First-principles data

PtPd6Ag (#123) was studied in MGGAC, where its density of states within about 0.4 eV of the Fermi level equals 1.401 states/eV per atom.